Simulation summary

TiCu2 in P6/mmm was studied in optB86b-vdW, where its heat of formation equals -0.12 eV/atom.

Within r²SCAN, WSr$_{3}$O$_{6}$ in P2$_{1}$/c is found to have a heat of formation of -2.99 eV/atom.

PdK$_{2}$S$_{2}$ in Immm was studied in PBEsol, where its heat of formation equals -0.95 eV/atom.

Within r²SCAN, Zn$_{12}$Cu$_{3}$Y$_{2}$Si$_{2}$ in R$\bar{3}$m is found to have a heat of formation of -0.26 eV/atom.

Within r²SCAN, CuCaO$_{3}$ in Pnma is found to have a heat of formation of -1.53 eV/atom.

AlNaK$_{2}$H$_{6}$ in Fm$\bar{3}$m was studied in r2SCAN+rVV10, where its heat of formation equals -0.36 eV/atom.

BeGe$_{2}$O$_{5}$ in Pnnm was studied in r²SCAN, where its heat of formation equals -2.06 eV/atom.

Within r2SCANh, KHI$_{2}$ in Immm is found to have a heat of formation of -0.83 eV/atom.

Within r2SCAN+rVV10, ZnB2S4 in I-4, tetragonal is found to have a heat of formation of -0.62 eV/atom.

Si$_{2}$C$_{5}$ in Pna2$_{1}$ was studied in r²SCAN, where its heat of formation equals 1.07 eV/atom.

MnGeO4 in Pmn21 was studied in r²SCAN, where its heat of formation equals -1.91 eV/atom.

Within r²SCAN, Al$_{3}$GaAs$_{4}$ in P6$_{3}$mc is found to have a heat of formation of -0.57 eV/atom.

WMgSiO$_{6}$ in P312 was studied in r²SCAN, where its heat of formation equals -2.58 eV/atom.

Zn$_{3}$Rb$_{2}$Te$_{4}$ in Ibam was studied in r²SCAN, where its heat of formation equals -0.84 eV/atom.

TaInS$_{2}$ in P$\bar{6}$m2 was studied in r²SCAN, where its heat of formation equals -1.01 eV/atom.

Within r²SCAN, Be$_{2}$OsFe$_{2}$Si$_{3}$ in P4/mmm is found to have a heat of formation of -0.27 eV/atom.

V$_{2}$Nb in Fd$\bar{3}$m was studied in PBEsol, where its heat of formation equals -0.04 eV/atom.

Cd2FeNbO6 in R3 was studied in r2SCAN+U, where its heat of formation equals -2.02 eV/atom.

Within r²SCAN, Ta2Nb8O7 in P4/mmm is found to have a heat of formation of -1.79 eV/atom.

Within r²SCAN, Hf3Se4 in P63/m is found to have a heat of formation of -1.38 eV/atom.

Within HSE06, SiB$_{2}$O$_{5}$ in C2 is found to have a heat of formation of -2.58 eV/atom.

MoSi2-type ReSi$_{2}$ was studied in PBEsol, where its heat of formation equals -0.28 eV/atom. Experiment gives ReSi2 (I4/mmm) a formation enthalpy of -90.4 kJ/mol (tetragonal, 298 K, uncertainty 31.4 kJ/mol).

Within r2SCAN+rVV10, GaIn$_{3}$Ba$_{2}$P$_{4}$ in P3m1 is found to have a heat of formation of -0.75 eV/atom.

Al$_{2}$Ca$_{2}$SrGe$_{2}$ in Immm was studied in r²SCAN, where its heat of formation equals -0.61 eV/atom.